First-principles data

compound, case, method, remark, result
electron-impact ion-pair formation of Zn⁺ and S⁻ from gas-phase ZnS, -, r²SCAN-D4//ωB97X-D3(BJ), not checked against measurements, thermodynamic threshold (T = 0 K) 8.83 eV
7 at.% F-doped silica glass (SiOF) modeled as Si₃₆F₈O₆₈, "reaction Si-F + HF → Si-F + HF of one molecule with one Si-F bond, at one 1.58 Å bond picked for a low transition state, with the attacked Si bonded to F at 1.58, O at 1.60, O at 1.61 and O at 1.61 Å, and the leaving F to Si at 1.58 Å, the 1st of 2 such, with the molecule beside it, before it reacts", r²SCAN+rVV10, the glass is a bond-switching model, d(Si–F) between the attacked and leaving atoms 1.58 angstrom; Si–F distance (attacked atom to the molecule's F) 2.93 angstrom; distance of the transferred hydrogen atom from the molecule's fluorine atom 0.94 angstrom; internuclear distance r from the migrating H to the leaving-group F 2.81 angstrom